{"formula": "gas-phase DI channel e⁻ + SbOF2 → 2e⁻ + SbF2⁺ + O", "xc": "r2SCAN-D4//ωB97X-D3(BJ)", "remark": "not checked against measurements", "thermodynamic threshold (T = 0 K) [eV]": 12.04}